A15 PtV3 in Pm-3n, No. 223, point defect Fe_Pt, 1-in-8 replacement
functional: HSE12s
density of states within about 0.4 eV of the Fermi energy: 0.709 states/eV per atom

MnPdO4 in C2/m, neutral Pd-on-Mn antisite, 36-atom cell
functional: rVV10
remark: not the ground state
total magnetization of the cell: 15 Bohr magnetons
maximum site-projected spin moment: 2.579 Bohr magnetons

Nb2Ir2GaBi in I-42d
functional: HSE06 hybrid DFT
remark: doubtful
me*: 0.28 m0

BiSn4Au2Ni6Sb in P1, No. 1
functional: HSE06 hybrid DFT
mean atomic volume: 17.5 A^3/atom